## monoclinic HfO2, H-Si pair (H_i–Si_Hf), charge -1, C1 symmetry, local vibrational mode: the 6th highest of 6, mainly a stretch of O-Si
DFT-r2SCAN results
remark: its lab check passed, but had no case like this; may lie within the host's longitudinal optical band
change in harmonic wavenumber when the defect's silicon-28 atom is replaced by silicon-30: -7.8 cm⁻¹

## 4H-SiC, C-Mg pair (C_i–Mg_Si), 4H polytype, charge -2, Cs symmetry, local vibrational mode: the highest of 3, mainly a stretch of C-C
DFT-r2SCAN results
harmonic vibrational frequency shift on substituting ¹³C for the defect's ¹²C: -30.8 cm⁻¹
harmonic isotopic shift Δν relative to ¹²C on ¹³C labeling of a single site 1.33 Å from the C of the defect: -30.6 cm⁻¹

## diamond cubic Si (space group Fd-3m), B on Si's site next to Bi on Si's site, charge 0, C3v symmetry, local vibrational mode: the only one, 2-fold degenerate
DFT-r2SCAN results
isotopic shift Δν in the harmonic approximation (¹⁰B relative to ¹¹B at the B atom of the defect): 25.3 cm⁻¹

## alpha-quartz SiO2 (space group No. 154), Ga-C pair (Ga_Si–C_O), charge -1, C1 symmetry, local vibrational mode: the only one, mainly a stretch of Si-C, in a phonon gap
DFT-r2SCAN results
remark: its lab check passed, but had no case like this
harmonic vibrational frequency shift on substituting ¹³C for the defect's ¹²C: -27.2 cm⁻¹

## α-Al2O3, O-O pair (O_i–O_i), charge 0, C2 symmetry, local vibrational mode: the 4th highest of 4 found about its light atoms, mostly of atoms other than the defect's O and O
DFT-r2SCAN results
remark: its lab check passed, but had no case like this; the structure may be metastable in r2SCAN; may lie within the host's longitudinal optical band
harmonic wavenumber shift Δν̃ of the doubly ¹⁸O-labeled defect relative to the ¹⁶O/¹⁶O defect: -1.8 cm⁻¹